ordered SnS1.5Se0.5 (space group P3m1, trigonal), in the unit cell of W2S3Se by r2SCAN+D3(BJ) -> calculated bandgap 0.0 eV
Li3IrN (space group Pm-3m, cubic) by PBE -> V/N 11 Å³ per atom